Simulation summary

formula, symmetry, system, method, remark, result
amorphous oxide with a metal composition of In:Ga:Zn = 1:4:1, -, "O atom (bonded to 1 In and 2 Ga; 2.98 Å from the defect) at an O vacancy (charge +2; the missing O was bonded to 2 Ga and 1 Zn; nearest metals Ga at 1.9 Å, Zn at 2.1 Å, Ga at 2.6 Å, Ga at 3.4 Å and Ga at 3.4 Å)", r2SCAN meta-GGA, "not checked against measurements; a learned potential made the glass; includes a lasting rearrangement of the glass; without the cell's charged background, about 0.2 eV higher per unit of positive charge; with the core hole its sign may differ", "O 1s binding energy shift in the initial-state approximation, relative to the O mean in the pristine film 0.09 eV; defect-induced initial-state shift in the O 1s binding energy of the same atom 0.03 eV"
baddeleyite-type HfO2, -, "pair made of an yttrium-for-hafnium substitution and copper in an interstitial position, charge -1, spin 1/2, about C1 symmetry, nucleus: O with 4 Hf at 2.10 to 2.32 Å and 1 Cu at 2.19 Å, 2.19 Å from the atom with the most spin", HSE06 hybrid DFT, this charge is never the stable one, net p-electron spin within the atom's projector augmented-wave sphere 0.047 electrons
gaseous YBr, -, name: yttrium monobromide, binary-encounter-Bethe (BEB) theory on G0W0 levels//ωB97X-D3(BJ), not checked against measurements, total ionization cross section at an incident electron energy of 8 eV 1.07 Å²; total ionization cross section at an incident electron energy of 10 eV 2.29 Å²; total ionization cross section at an incident electron energy of 12 eV 3.63 Å²; total ionization cross section at an incident electron energy of 15 eV 5.78 Å²; total ionization cross section at an incident electron energy of 20 eV 8.13 Å²; total ionization cross section at an incident electron energy of 30 eV 10.2 Å²
reaction Co(EtCp)2(g) + 14 HCOOH(g) → Co(s) + 28 CO(g) + 23 H2(g), -, -, r²SCAN+rVV10//rev-vdW-DF2, "this method missed its lab check, putting depositions too far uphill", "ZPE-uncorrected reaction energy (electronic energies only) 38.12 eV; free energy of reaction, ΔGr, at 200 °C and a partial pressure of 1 bar for each gas 8.34 eV; free energy of reaction, ΔGr, at 300 °C and a partial pressure of 1 bar for each gas 3.38 eV; free energy of reaction, ΔGr, at 400 °C and a partial pressure of 1 bar for each gas -1.61 eV"
NO/Ru(0001) precovered with cod at a density of 1.3 nm⁻², -, "1.59 nm² cell, cod: 1,5-cyclooctadiene", RPBE//rev-vdW-DF2, the same calculation in rev-vdW-DF2 missed its lab check on clean surfaces, ΔE_ads (negative for stable adsorption) -2.29 eV
Ru atom inserted into amorphous WO3, -, "charge +2, Fermi level at the gap centre, ⟨lowest-energy site⟩ averaged over the simulation cells", DD-PBE0 on r²SCAN geometries, not checked against measurements; a learned potential made the glass; the glass settled further in some cells; this method may prefer other sites, solution energy relative to a free Ru atom -7.12 eV
ordered Hf0.5Zr0.5O2, #7, "pair made of a carbon-for-oxygen substitution and a gallium-for-hafnium substitution, ordered phase of the alloy, minimum-energy defect configuration at each q", r2SCAN meta-GGA, its two charges lie on unlike sites or axes; not checked against measurements, charge-state transition level (+3/+1) referenced to the VBM 2.14 eV; ∂(ε(+3/+1) − E_VBM)/∂P -14 meV/GPa; pressure coefficient of the depth of the (+3/+1) charge transition level below the conduction band edge 27 meV/GPa
transition state for S diffusion into Si/Ti-terminated TiSi(210), -, "axes b < c < a, 1.0 S atoms/nm², between its most stable site on the surface and that up to 2.15 Å deep", rev-vdW-DF2, the saddle leads to a state with a displaced host atom, height of the sulfur atom over the uppermost atoms of the pristine surface -1.36 Å; S–Ti NN distance 2.21 Å; S–Si NN distance 2.46 Å; QTAIM charge of S -1.23 e
wurtzite GaN, P63mc, "interstitial Mo, charge +1, spin 1/2, about C3v symmetry, nucleus: Ga with 4 N at 1.92 to 2.00 Å and 1 Mo at 2.69 Å, 2.69 Å from the atom with the most spin, mean of 3 alike", r²SCAN on HSE06 geometries, -, Voronoi spin population of the atom 0.004 electrons
reaction 31 Ni(EtCp)2(g) + 12 SiHCl3(g) + 167 H2(g) → Ni31Si12(s) + 217 C2H4(g) + 36 HCl(g), -, -, optB88-vdW//rev-vdW-DF2, "this method missed its lab check, putting depositions too far uphill", "ZPE-uncorrected reaction energy (electronic energies only) 45.37 eV; free energy of reaction, ΔGr, at 200 °C and a partial pressure of 1 bar for each gas 3.75 eV; free energy of reaction, ΔGr, at 300 °C and a partial pressure of 1 bar for each gas -8.06 eV; free energy of reaction, ΔGr, at 400 °C and a partial pressure of 1 bar for each gas -19.13 eV"
"bare Ir(111) following oxygen adsorption, 15.7 × 10¹⁴ cm⁻² O added", -, "removal of one surface atom as IrO2(g), periodic surface cell, 0.76 nm² in area", r²SCAN+rVV10, "not checked against measurements; a rebuilt layer, which a real surface needn't reach; an upper bound", "E_removal (easiest site found, any ligands from the surface) 3.95 eV"
IrSi, Pnma, "interstitial P, another low site, P takes a site of Si and pushes that atom out, P next to 6 Ir and 2 Si, host Si displaced off the lattice sites, 0.14 Å from the nearest ideal Si site", r2SCAN meta-GGA, -, minimum P-Ir distance 2.31 Å; minimum P-Si distance 2.67 Å
HF2⁻-induced splitting of TaO(OH)2-OTaO(OH)2 (Ta2O5 model cluster) at its Ta–O bond under aqueous conditions, -, "2 additional explicit waters, etchant concentration 1 mol/L, via initial coordination of the entering group to the metal", PBE0-D3(BJ)/SMD//B3LYP-D4, "this method missed its lab check; the metal has fewer neighbors than in many solids, so may react far more easily than its film; the metal may hold too few waters; ωB97M-V's barriers on metals are below measured ones; forms with a further bridge, which can be much lower, were left out", Gibbs free energy barrier at 25 °C (largest rise from the reactants or any preceding minimum) 63.7 kJ mol⁻¹; decadic logarithm of the Eyring–Polanyi rate per bond in s⁻¹ at 25 °C with etchant at 1 mol dm⁻³ 1.6
InGaZnO4, #10, "pair made of a tungsten-for-indium substitution and a vacant indium site, Ga and Zn ordered in rows, charge -1, spin 1/2, on the In site with 6 O at a mean 2.19 Å and the In site with 6 O at a mean 2.19 Å, about C1 symmetry, nucleus: O with 1 W at 1.92 Å, 1 Ga at 1.96 Å and 1 In at 2.23 Å, 1.92 Å from the atom with the most spin", DD-PBE0 on HSE06 geometries, sensitive to the k-mesh, isotropic hyperfine parameter a for ¹⁷O 2.08 MHz; ¹⁷O dipolar hyperfine coupling T (A∥ = a_iso + 2T) -6.80 MHz; ¹⁷O quadrupolar coupling constant CQ 2.87 MHz; Voronoi spin population of the atom 0.051 electrons
gas-phase protonolysis Ti(N(CH3)2)4 + HI → Ti(N(CH3)2)3I + HN(CH3)2, -, -, collision theory for hard spheres 5 Å across, "not checked against measurements; no saddle was found, and the real rate may be far lower; a second search found a slower path, over a saddle", common logarithm of an upper bound on the second-order rate coefficient in cm³ molecule⁻¹ s⁻¹ at 100 °C in the infinite-pressure limit -9.6; common logarithm of an upper bound on the second-order rate coefficient in cm³ molecule⁻¹ s⁻¹ at 200 °C in the infinite-pressure limit -9.6; common logarithm of an upper bound on the second-order rate coefficient in cm³ molecule⁻¹ s⁻¹ at 300 °C in the infinite-pressure limit -9.5; common logarithm of an upper bound on the second-order rate coefficient in cm³ molecule⁻¹ s⁻¹ at 400 °C in the infinite-pressure limit -9.5
"hydroxylated wurtzite ZnO(10-10), with 3.0 terminal OH, 3.0 bridging OH and 3.0 H2O per nm²", -, "Cl atom (in Cl3Si; bonded to Si; one of 3 alike) of the adsorbed product of the step O-H* + SiCl4 → O-SiCl3* + HCl, coverage 0.75 per nm²", HSE06 ΔSCF on r²SCAN+rVV10 geometries, "its lab check passed, but had no case like this; the product may have lower forms", "Cl 2p3/2 BE (vs. E_vac of the adsorbate-free surface, one-point calibration to experiment) 204.89 eV"